Simulation summary

- W<sub>2</sub>Ti<sub>2</sub>STe<sub>7</sub> (Cm): rev-vdW-DF2 density of states within about 0.4 eV of the Fermi energy 0.734 states/eV per atom
- ZnMnTe<sub>2</sub> (Pmmm): optB88-vdW density of states within about 0.4 eV of the Fermi energy 0.244 states/eV per atom, maximum site-projected spin moment 4.134 μB
- Ni<sub>8</sub>GeSi<sub>3</sub> (Pm), uniaxial strain ε = -3.6% along [001]: PBE density of states within about 0.4 eV of the Fermi energy 0.406 states/eV per atom, uniaxial tensile stress (negative in compression) -7.738 GPa
- Ni<sub>2</sub>Al<sub>5</sub> (P6<sub>3</sub>/mmc): r2SCAN density of states within about 0.4 eV of the Fermi energy 0.337 states/eV per atom
- LaO (R3m): PBE (remark: doubtful) density of states within about 0.4 eV of the Fermi energy 1.304 states/eV per atom
- Nb<sub>2</sub>AsP (Cm), uniaxial strain ε = +1.6% along [100]: PBE density of states within about 0.4 eV of the Fermi energy 0.300 states/eV per atom, E<sub>strain</sub> 2.210 meV/atom, uniaxial tensile stress (negative in compression) 2.851 GPa
- RuCo4Si10 (R-3m): LAK density of states within about 0.4 eV of the Fermi energy 0.345 states/eV per atom
- Ag<sub>3</sub>AsO<sub>4</sub> (P-43n): PBEsol density of states within about 0.4 eV of the Fermi energy 0.318 states/eV per atom
- YCrO<sub>4</sub> (I4<sub>1</sub>/a): PBE density of states within about 0.4 eV of the Fermi energy 0.341 states/eV per atom, spin polarization P close to the Fermi level 96.87 %, maximum site-projected spin moment 0.762 μB
- Ga<sub>7</sub>Sb<sub>6</sub>As (R3m): PBE density of states within about 0.4 eV of the Fermi energy 0.050 states/eV per atom
- TaW<sub>3</sub>S<sub>8</sub> (Pmm2): LDA density of states within about 0.4 eV of the Fermi energy 0.247 states/eV per atom
- Cu<sub>2</sub>AsCl (P-6m2), pressurized to 6 GPa: PBE+D3(BJ) density of states within about 0.4 eV of the Fermi energy 0.265 states/eV per atom
- HfCoNiSi<sub>2</sub> (F222), F222-type ordering: PBEsol density of states within about 0.4 eV of the Fermi energy 0.625 states/eV per atom, E − E(I-4m2 ordering) -7.922 meV/atom
- antiperovskite Mn<sub>3</sub>GaC, alternating spin-up and spin-down (111) planes: PBEsol density of states within about 0.4 eV of the Fermi energy 0.873 states/eV per atom, maximum site-projected spin moment 1.425 μB, total energy relative to the ferromagnetically initialized calculation 12.25 meV per Mn atom [expt.: Mn3GaC (cubic, Pm-3m): ordered moment 1.8 μB (for Mn, 4.2 K)]
- PtPd<sub>2</sub>NiSi<sub>4</sub> (Pm), sheared by +1.12% between the [001] and [010] axes: PBEsol density of states within about 0.4 eV of the Fermi energy 0.282 states/eV per atom, E<sub>strain</sub> 0.520 meV/atom, σ<sub>shear</sub> 1.073 GPa
- Au<sub>4</sub>In<sub>7</sub>Sb (Amm2): LDA density of states within about 0.4 eV of the Fermi energy 0.312 states/eV per atom